{"compound": "a-SiO₂ surface at a coverage of 4.1 OH/nm²", "system": "band of the O-H stretch of hydrogen-bonded OH bonded to Si (the higher in wavenumber of 2 such; one mode per cell) at the reacting site before the step O-H* + SiMe3(NC4H8) → O-SiMe2(NC4H8)* + CH4, A_cell = 1.5 nm²", "method": "rev-vdW-DF2", "remark": "such values missed their lab check in r2SCAN+rVV10; one small patch, and a learned potential made the glass", "harmonic frequency [1/cm]": 3443}
{"compound": "Mn on the Ni site at the coincidence interface between NiAl(110) and Si-terminated 3C-SiC(111)", "system": "solute replacing Ni, d = 1.1 Å from the interface plane, solute density 1/1.16 nm⁻², coincidence cell 10:14, twist 10.9°, ε(SiC) = 1.4%, -0.6%", "method": "r2SCAN meta-GGA", "remark": "not checked against measurements; an idealized interface, with no sites tried inside the SiC", "segregation energy relative to a substitutional site in bulk NiAl (negative = favorable segregation) [eV]": -0.46}
{"compound": "Ru2Al3", "space_group": "I4/mmm", "system": "free-standing 2.86 nm thick (001) film, 20 atomic layers, both faces Al-terminated and cut 1.26 Å above the next Ru layer, 300 K, current along [110]", "method": "RPBE on rescaled r2SCAN geometries", "remark": "not checked against measurements", "G_ball/W (ΔEF = -0.2 eV) [G₀/nm]": 21.8, "G_ball/W (ΔEF = -0.1 eV) [G₀/nm]": 19.6, "G_ball/W (ΔEF = +0.1 eV) [G₀/nm]": 16.7, "G_ball/W (ΔEF = +0.2 eV) [G₀/nm]": 15.4}
{"compound": "amorphous In-Ga oxide (In:Ga = 2:1)", "system": "O atom (bonded to 1 In and 2 Ga; 2.96 Å from the defect) at an O vacancy (charge 0; the missing O was bonded to 1 In and 2 Ga; nearest metals Ga at 1.5 Å, In at 2.1 Å, Ga at 2.1 Å, In at 3.0 Å and In at 3.5 Å)", "method": "LAK on r2SCAN geometries", "remark": "such values missed their lab check; a learned potential made the glass", "¹⁷O quadrupole coupling constant (C_Q) [MHz]": 4.64}
{"compound": "gaseous Ru(allyl)", "system": "name: (allyl)ruthenium", "method": "binary-encounter-Bethe (BEB) theory on G0W0 levels//ωB97X-D3(BJ)", "remark": "not checked against measurements", "peak total electron-impact ionisation cross-section [Å²]": 17.7, "energy of the electron-impact ionisation cross-section maximum [eV]": 66}
{"compound": "gaseous SiMe3(NHMe)", "system": "name: trimethyl(methylamino)silane", "method": "G0W0@ωB97X-D3(BJ)//ωB97X-D3(BJ)", "binding energy of occupied level 7, counted from the highest, with levels of like energy grouped [eV]": 14.7, "binding energy of occupied level 8, counted from the highest, with levels of like energy grouped [eV]": 15.5, "binding energy of occupied level 9, counted from the highest, with levels of like energy grouped [eV]": 16.9}
{"compound": "wet-etch step in which aqueous OH⁻ breaks the Nb-O bond of the Nb₂O₅ cluster model NbO(OH)₂-ONbO(OH)₂", "system": "3 more waters included explicitly, 1 mol dm⁻³ etchant, proceeds by hydrolysis", "method": "r2SCAN-D4/SMD//B3LYP-D4", "remark": "this method missed its lab check; includes the metal's uptake of water; the metal may hold too few waters; forms with a further bridge, which can be much lower, were left out", "G(product complex) − G(separated reactants) at 25 °C [kJ mol⁻¹]": -59.0}
{"compound": "RuAl", "space_group": "Pm-3m", "system": "Br trapped at a vacancy of Ru, Br next to 8 Al and 6 Ru", "method": "r2SCAN meta-GGA", "remark": "rough, from a coarse k-mesh", "defect relaxation volume [Å3]": 9.6}
{"compound": "amorphous oxide with a metal composition of In:Ga:Zn = 1:2:1", "system": "Ga atom (bonded to 4 O and 1 H; to 4 O without the defect; 1.80 Å from the defect) at an O vacancy holding one H (charge -1; as H on metal; the missing O was bonded to 1 In and 2 Ga; nearest metals Ga at 1.9 Å, Ga at 1.9 Å, Zn at 3.0 Å, Ga at 3.1 Å and Ga at 3.2 Å)", "method": "r2SCAN meta-GGA", "remark": "not checked against measurements; a learned potential made the glass; it may ionize in a larger cell; metals trap two of the electrons, and in HSE06 such forms are almost never as stable as charge +1; includes a lasting rearrangement of the glass; without the cell's charged background, about 0.2 eV higher per unit of positive charge; with the core hole its sign may differ", "initial-state Ga 1s core-level binding energy shift relative to the Ga average in the defect-free film [eV]": -0.01, "initial-state Ga 1s core-level shift (CLS) from the same atom's binding energy in the pristine structure [eV]": 0.04}
{"compound": "aqueous cleavage of the Si-Si bond of SiF₃-SiH₂BH₃⁻ (a cluster model of boron-doped silicon) by OH⁻", "system": "extra explicit waters: 3, etchant: 1 M, mechanism: associative", "method": "LC-ωPBE-D3(BJ)/SMD//B3LYP-D4", "remark": "this method missed its lab check; continuum solvation is poor at so high a charge", "free energy of the pre-reaction complex with respect to the isolated reactants at 25 °C [kJ mol⁻¹]": 39.3, "ΔGIM relative to the sum of the isolated reactants (adduct intermediate, T = 25 °C) [kJ mol⁻¹]": -28.4, "relative Gibbs free energy of transition state 2 at 25 °C (Si–Si bond cleavage and H transfer, separated reactants taken as zero) [kJ mol⁻¹]": 111.3, "G(product complex) − G(separated reactants) at 25 °C [kJ mol⁻¹]": -142.5}
{"compound": "initially bare Al(110), then modified (added Cl: 6.7 per nm²)", "system": "recoil ejection of Al from the surface, kick along the outward normal to the Al atom, which has 7 Al-Al and 2 Al-Cl bonds to the surface and lies 2.08 Å below the highest atom, 0.90 nm² cell at 0 K, one trajectory after a recoil of 8.192 eV, the departing fragment being the kicked atoms with any ligands that hung on them, less any that have broken away", "method": "r2SCAN molecular dynamics", "kinetic energy associated with the fragment's normal velocity at 143.04 fs [eV]": 0.68, "kinetic energy associated with the fragment's normal velocity at 162.52 fs [eV]": 0.65, "kinetic energy associated with the fragment's normal velocity at 188.38 fs [eV]": 1.23}
{"compound": "all-amorphous Al₂O₃-on-InGaZnO₄ stack", "system": "In atom (bonded to 4 O at 2.03 to 2.11 Å and 1 F at 2.28 Å; bonded to the added F; 1.3 Å into the amorphous InGaZnO4 from the interface) at an O vacancy with added H and F (charge +2; 0.1 Å into the amorphous Al2O3 from the interface) in a stack", "method": "r2SCAN ΔSCF on HSE06 geometries", "remark": "atoms' shifts narrowly missed their lab check; one small model of the interface; includes a wider rearrangement of the stack", "ΔBE (In 3d, same atom, with defect minus without) [eV]": 0.24}
{"compound": "reaction AlH₃F* → AlH₃* + F* on Al-terminated D023-ZrAl₃(110)", "method": "optB88-vdW//rev-vdW-DF2", "remark": "the same calculation in rev-vdW-DF2 missed its lab check", "transition-state energy relative to the adsorbed reactant [eV]": 0.17}
{"compound": "interstitial H in amorphous InGaZnO4 (cooled at 3 K/ps)", "system": "168-atom sample no. 3", "method": "r2SCAN + transition-state theory", "remark": "a learned potential made the glass; not checked against measurements", "ratio of proton to deuteron diffusivity at 100 °C": 3.0, "ratio of proton to deuteron diffusivity at 200 °C": 2.2, "ratio of proton to deuteron diffusivity at 300 °C": 1.9, "ratio of proton to deuteron diffusivity at 400 °C": 1.7}
{"compound": "the reaction Ni(Me-amd)* → Ni(CH3NC(CH3)NCH2)* + H* on Al-terminated NiAl(100)", "system": "Me-amd: N,N'-dimethylacetamidinate", "method": "harmonic transition-state theory on optB88-vdW//rev-vdW-DF2", "remark": "the same calculation in rev-vdW-DF2 missed its lab check on barriers; the barrier may be too low, as DFT didn't follow the whole path", "base-10 logarithm of the forward reaction rate constant in s⁻¹ at 200 °C": 7.2, "base-10 logarithm of the forward reaction rate constant in s⁻¹ at 300 °C": 8.2, "base-10 logarithm of the forward reaction rate constant in s⁻¹ at 400 °C": 8.9, "log10 kb (s⁻¹ per site, unit coverages) at 300 °C": 4.7}
{"compound": "CoCp(CO)2 adsorbed on bare β-Ga2O3(010)", "system": "coverage 0.73 × 10¹⁴ cm⁻², molecular state", "method": "ωB97M-V//r2SCAN+rVV10", "remark": "not checked against measurements; the surface is metastable, as it has a lower form; a bond of the surface opens", "electronic adsorption energy ΔE_ads, exothermic negative [eV]": -2.60}
{"compound": "Ge(100) 2×1 with both atoms of every dimer bearing one Br", "system": "etch step (*Ge)2GeBr2 + Br(g) → (*Ge)GeBr3 + *Ge• (Br• breaking the Ge-Ge back bond; once the site has reacted with 1 Br2), A = 1.28 nm² per surface cell", "method": "RPBE//r2SCAN+rVV10", "remark": "r2SCAN+rVV10 missed its lab check on barriers; includes the strain of a crowded layer; its electronic state is in doubt; one ligand starts as a bridge to another atom; other bonds change too; semilocal DFT tends to lower or remove radicals' barriers", "energy barrier from the adsorbed state [eV]": 0.63, "reverse barrier from an intermediate [eV]": 1.14, "highest overall barrier between any state and a later state on the energy profile [eV]": 0.75}
{"compound": "amorphous In-Ga-Zn oxide (In:Ga:Zn = 2:3:1)", "system": "O atom (neighbours Ga at 1.96 Å (which has 4 O), In at 2.22 Å (5 O), In at 2.27 Å (5 O), In at 2.30 Å (6 O); 2.42 Å from the defect) at an O vacancy (charge +2; the missing O was bonded to 4 In; nearest metals In at 2.2 Å, In at 2.4 Å, In at 2.6 Å, Ga at 2.7 Å and In at 2.8 Å)", "method": "r2SCAN ΔSCF", "remark": "not checked against measurements; a learned potential made the glass; without the cell's charged background, about 0.2 eV higher per unit of positive charge", "O 1s XPS binding energy shift vs. the mean over O atoms in the defect-free film [eV]": 0.62}
{"compound": "substitutional Cl on the O site in amorphous In-Ga-O (In:Ga = 3:1)", "system": "averaged over sites", "method": "HISS", "remark": "a learned potential made the glass; not checked against measurements; some sites trap no further electrons; some of its traps are shallow in r2SCAN, and may ionise in a larger cell", "(+/-) thermodynamic transition level below the conduction band edge [eV]": -0.63}
{"compound": "hydroxylated MgO (111) at a bridging-OH coverage of 13.1 per square nanometre", "system": "etch step *Mg + *OH + HF(g) + HF(g) → *Mg-F + HF(g) + H2O(g) (HF turning OH into H2O, with a second HF as the proton's relay), 0.91 nm² slab model", "method": "r2SCAN+rVV10", "remark": "not checked against measurements", "reaction energy ΔE at the most favourable site found (isolated reactants to isolated products) [eV]": -0.94}
{"compound": "3C-gallium phosphide", "system": "Hf-on-Ga substitution, charge -1, spin 1, about C3v symmetry, nucleus: Ga with 4 P at 2.34 to 2.37 Å, 3.91 Å from the atom with the most spin, mean of 3 alike", "method": "DD-PBE0 on HSE06 geometries", "remark": "the isotropic part lacks core polarization", "isotropic hf interaction constant a of ⁶⁹Ga [MHz]": 134, "b(⁶⁹Ga) (axial hf term, A∥ = a + 2b) [MHz]": 1.33}
{"compound": "amorphous oxide with a metal composition of In:Ga:Zn = 1:4:1", "system": "O atom (bonded to 3 Ga; 3.69 Å from the defect) at an O vacancy holding two H (charge 0; as two H on metals; the missing O was bonded to 1 In, 1 Ga and 1 Zn; nearest metals Zn at 2.1 Å, Ga at 2.2 Å, In at 2.6 Å, Ga at 2.8 Å and Zn at 3.1 Å)", "method": "r2SCAN meta-GGA", "remark": "not checked against measurements; a learned potential made the glass; with the core hole its sign may differ", "initial-state O 1s core-level binding energy shift relative to the O average in the defect-free film [eV]": -0.05, "initial-state O 1s core-level shift (CLS) from the same atom's binding energy in the pristine structure [eV]": -0.02}
{"compound": "lone Pd adatom on the H-terminated 4H-SiC(0001) surface, one H per top-layer Si", "method": "transition-state theory on rev-vdW-DF2 with r2SCAN+rVV10's prefactor", "remark": "the same calculation in r2SCAN+rVV10 missed its lab check on barriers", "site-to-site jump frequency per path along the easiest direction at 25 °C [s⁻¹]": 1.3e+09, "site-to-site jump frequency per path along the easiest direction at 100 °C [s⁻¹]": 6.1e+09, "site-to-site jump frequency per path along the easiest direction at 250 °C [s⁻¹]": 3.4e+10, "site-to-site jump frequency per path along the easiest direction at 400 °C [s⁻¹]": 8.7e+10}
{"compound": "vapor-phase conversion of NiCl₂ into NiH(CH₃)Cl₂ via CH₄ oxidative addition", "method": "r2SCAN-D4//ωB97X-D3(BJ) (ωB97X-V for some structures)", "remark": "the same calculation in ωB97M-V missed its lab check on transition metals' reaction enthalpies; a species has a lower, rearranged form", "heat of reaction ΔH at 298 K [kJ mol⁻¹]": 111.8}
{"compound": "polar orthorhombic (Pca21) Hf0.5Zr0.5O2 with Al on 6.25% of the cation sites and H on 3.12% of the anion sites", "system": "stress-free, one quasi-random Hf15Zr15Al2O62H2 cell, uniform polarization reversal through the tetragonal structure", "method": "DFT (PBEsol)", "remark": "the same calculation in r2SCAN+rVV10 missed its lab check; real films switch at far lower fields", "intrinsic coercive field from max. dE/dP along the path, forward switching [MV/cm]": 8.9, "intrinsic Ec from the steepest slope of the path (backward) [MV/cm]": 6.9}
{"compound": "gas-phase electron-impact dissociative ionization e + Cr(CO)₅(PH₃) → Cr(CO)₄(PH₃)⁺ + CO + 2e", "method": "B2GP-PLYP-D3(BJ)//ωB97X-D3(BJ)", "remark": "not checked against measurements; the double hybrid and the other functionals disagree; a ground state's spin is unsure; spin-contaminated", "thermodynamic threshold energy at 0 K [eV]": 10.69}
{"compound": "tantalum nitride", "space_group": "P6̄2m", "system": "Ga-on-Ta substitution, lowest-energy inequivalent site", "method": "PBEsol on r2SCAN geometries", "remark": "not checked against measurements; may not be converged with the cell's size", "solution energy of Ga relative to bulk Ga and bulk Ta [eV]": 3.09}
{"compound": "SnF₄(001) surface", "system": "reaction Sn* + 4 F* + 3 H(Me2amd)(g) → Sn vacancy + SnF(Me2amd)3(g) + 3 HF(g) (Me2amd = N,N'-dimethylacetamidinate) at a top Sn atom (originally bonded to 6 F), A = 1.65 nm² per surface cell", "method": "rev-vdW-DF2//r2SCAN+rVV10", "remark": "r2SCAN+rVV10 missed its lab check on which materials etch", "overall reaction energy, normalized per atom removed [eV]": 3.25}
{"compound": "adsorbate-free Ta (110) facet", "system": "surface Ta atom (bonded to 10 Ta, and to 2 Cl and Mo of the adsorbate; 0.1 Å above the adsorbate-free surface's top heavy atom; one of 2 alike) beside intact adsorbed MoCl5, θ = 0.81 nm⁻²", "method": "r2SCAN+rVV10", "remark": "at best metastable, as a reacted form is lower", "smallest bond length d(Ta–Ta) [Å]": 2.85, "upper end of the Ta–Ta bond-length range [Å]": 3.38, "minimum Ta–Cl bond distance to the adsorbed species [Å]": 2.59, "d_max(Ta–Cl_ads) [Å]": 2.60, "Ta(surface)-Mo(adsorbate) bond distance [Å]": 2.97}
{"compound": "monoclinic arsenic triselenide", "system": "Pd-on-As substitution, 4e Wyckoff site, 3 Se neighbours, mean distance 2.42 Å", "method": "HSE06 hybrid DFT", "remark": "a further charge may be stable", "highest stable charge state [e]": 1}
{"compound": "intermediate (IM) formed from AlF₃ and SiHCl en route to the insertion product Al(SiHClF)F₂ in the gas phase", "system": "multiplicity 1, old and new bonds coexisting, off-pathway", "method": "ωB97X-D3(BJ)", "d(Al–F) for the bond broken by the reaction [Å]": 1.79, "Mayer bond order of the reaction's scissile Al–F bond": 0.64, "r_Al–Si (bond formed during the reaction) [Å]": 2.72, "Mayer bond order of the Al–Si bond formed in the reaction": 0.23, "r_Si–F (bond formed during the reaction) [Å]": 1.89, "Mayer bond order of the Si–F bond formed in the reaction": 0.51}
{"compound": "zinc blende AlN co-doped with 8.33% Sr and 8.33% Hf on the cation sites", "system": "σ = 0, single SQS configuration, Al₄₀Sr₄Hf₄N₄₈", "method": "r2SCAN+rVV10", "effective coordination number of aluminum": 4.0, "mean bond length of aluminum atoms [Å]": 1.906, "effective coordination number of hafnium": 4.0, "mean bond length of hafnium atoms [Å]": 2.052, "effective coordination number of strontium": 4.0, "mean bond length of strontium atoms [Å]": 2.385}